First-principles data

According to r²SCAN0, Sn_{As} (site 1 of 3) in monoclinic Pb2As3O6Br (space group P21/m, no. 11) (sublattice concentration 1/12) (remark: doubtful) has a calculated largest energy gap near the Fermi level of 2.586 eV.

According to SOGGA, neutral Zn_{V} in tetragonal VMn2Zn (space group P4/mmm, no. 123) (32-atom supercell) (remark: doubtful) has a D(E) averaged from about 0.4 eV below to about 0.4 eV above E_F of 0.656 states/eV per atom, a near-E_F spin polarization of -20.84 %, a net spin magnetisation per cell of 30.63 μB and a max. atomic spin moment m_s of 2.758 μB.

At the TPSS level, orthorhombic Ta2WPt (space group Ama2, no. 40) (remark: doubtful: it includes the strain energy of another functional's geometry) shows an energy relative to the composition-weighted average of W3Pt and Ta3Pt in their Pm-3n forms of -5.691 meV/atom.

At the DFT-HSE06 level, orthorhombic V4NiGa (space group Cmmm, no. 65) shows a D(E) averaged from about 0.2 eV below to about 0.2 eV above E_F of 0.506 states/eV per atom.

At the HISS level, the (010) surface of FeCoSi (space group Pnma) (3.7 Å film) shows a calculated band gap of 0.00 eV.

According to DFT-r2SCAN, Pb substituting for Pd in PdNiGe (space group P4/nmm) (1 in 8) has a lattice parameter along the a axis of 3.717 Å, a unit cell dimension c of 6.169 Å, an average distance from the impurity site to the 13 nearest atoms of 2.985 Å and a per-atom volume change ΔV/V_0 of 5.278 %.

According to Stillinger-Weber (force field), rhombohedral Cd4HgS2Se3 (space group R3m, no. 160) (remark: without LO-TO splitting) has a highest-frequency Γ mode without LO–TO splitting of 361 cm⁻¹.

At the optB88-vdW level, the (11-20) surface plane of rhombohedral HfTiN2 (space group R-3m, no. 166) (6.2 Å thick layer) (remark: doubtful: it includes the strain energy of another functional's geometry) shows a surface energy γ of 3.11 J/m2.

At the HSEsol level, neutral H_{i} in tetragonal SrAgO2 (space group P4/mmm, no. 123) (32-atom supercell) shows a D(E) averaged from about 0.4 eV below to about 0.4 eV above E_F of 0.097 states/eV per atom.

At the PBE0 level, Pt3Pd3S11Cl (space group Cm) (close pair) shows a calculated largest energy gap near the Fermi level of 0.900 eV and a calculated energy of the lowest unoccupied state relative to the highest occupied state of 0.616 eV.

According to DFT-HSE06, the (11-20) surface plane of rhombohedral B2NP (space group R3m, no. 160) (7.3 Å thick layer) has an E_vac − E_VBM of 5.64 eV.

According to r²SCAN+D3(BJ), ZrMo2VS8 (space group Pmm2) has a D(E) averaged from about 0.4 eV below to about 0.4 eV above E_F of 0.495 states/eV per atom.

At the HSE06+D3(BJ) level, Mg_{Bi} (6-fold site) in trigonal Bi2Se2ClI (space group P3m1, no. 156) (sublattice concentration 1/8) shows a calculated largest energy gap near the Fermi level of 2.048 eV and a calculated energy of the lowest unoccupied state relative to the highest occupied state of 0.000 eV.

According to WC, monoclinic CdMg3Zn2Te6 (space group Cm, no. 8) (remark: doubtful: it includes the strain energy of another functional's geometry) has an energy relative to the composition-weighted average of CdZn5Te6 and CdMg5Te6 in their Cm forms of 16.05 meV/atom.

According to WC, the (010) surface plane of orthorhombic Ag2TlAsS4 (space group I222, no. 23) (6.8 Å thick layer) has a calculated band gap of 1.47 eV.

According to DFT-HSE06, neutral Sc_{i} in rhombohedral Sc7NiI12 (space group R-3, no. 148) (40-atom supercell) (remark: doubtful) has a calculated largest energy gap near the Fermi level of 0.609 eV and a calculated energy of the lowest unoccupied state relative to the highest occupied state of 0.609 eV.